compound	symmetry	case	method	remark	density of states within about 0.2 eV of the Fermi energy [states/eV per atom]
InAl6	C2/m	-	PBE	-	0.397
rocksalt ScBi	-	(001) face, film thickness 11.9 Å	LDA	-	0.209
YAlGe	Cmcm	(010) surface, 5.2 Å film	PBEsol	doubtful	0.397
L21 Co2ZnGe	-	(110) face, film thickness 4.0 Å	PBE	-	1.428
rammelsbergite (NiAs2)	-	(010) face, film thickness 5.8 Å	PBE	-	0.822
W3Ge2Si4	C2/m	(010) surface, 4.6 Å film	LDA	-	0.611
δ-AuSn	-	(11-20) face, film thickness 4.3 Å	PBEsol	-	0.433
Au2In3Sn	R3m	(11-20) face, film thickness 4.6 Å	PBEsol	doubtful	0.492